Calculated properties

Task: estimate the r2SCAN on HSE06 geometries result for scandium at an interstitial site in diamond cubic elemental silicon in Fd-3m (charge +1, spin 1, about C3v symmetry, nucleus: Si with 4 Si at 2.35 to 2.36 Å, 4.53 Å from the atom with the most spin, mean of 6 alike) (remark: the ground state is unsure).
Answer: net spin on the atom (in its Voronoi cell) 0.011 electrons

Task: estimate the PBEsol on HSE06 geometries result for the complex formed by an aluminum-on-silicon substitution and the carbon vacancy in 4H-carborundum in P6_3mc (4H polytype, charge -2, spin 1/2, on the hexagonal site of Si and the quasi-cubic site of C, about Cs symmetry, nucleus: Si with 3 C at 1.90 to 1.94 Å, with the most spin, mean of 2 alike).
Answer: net spin on the atom (in its Voronoi cell) 0.224 electrons

Q: What does DD-PBE0 on HSE06 geometries give for a fluorine-on-oxygen substitution in ferroelectric orthorhombic hafnium dioxide (charge 0, spin 1/2, on the O site with 3 Hf at a mean 2.10 Å, about C1 symmetry, nucleus: Hf with 7 O at 2.03 to 2.27 Å, 5.77 Å from the atom with the most spin) (remark: this charge is never the stable one; the electron may be partly the host's own)?
A: The net spin on the atom (in its Voronoi cell) is 0.004 electrons.

Q: What does r2SCAN on HSE06 geometries give for the complex formed by an aluminum-on-silicon substitution and a carbon-on-silicon substitution in alpha-quartz silicon dioxide in P3_221 (charge +1, spin 1, about C1 symmetry, nucleus: C with 3 O at 1.25 to 1.29 Å, part of the defect, 2.52 Å from the atom with the most spin)?
A: The net spin on the atom (in its Voronoi cell) is -0.002 electrons.